DFT (r2SCAN) predicts that ZnAu3Ca2Si4 (space group P-4m2) has a states at the Fermi level per eV per atom of its element (Ca 3d) of 0.17, a states at the Fermi level per eV per atom of its element (Au 5d) of 0.094, a states at the Fermi level per eV per atom of its element (Zn 3d) of 0.014 and a states at the Fermi level per eV per atom of its element (Si 3p) of 0.34.

DFT (r2SCAN) gives thorium digermanide (ThGe2) (space group Cmcm) a states at the Fermi level per eV per atom of its element (Th 6d) of 0.35, a states at the Fermi level per eV per atom of its element (Th 5f) of 0.19, a states at the Fermi level per eV per atom of its element (Ge 4s) of 0.023 and a states at the Fermi level per eV per atom of its element (Ge 4p) of 0.19.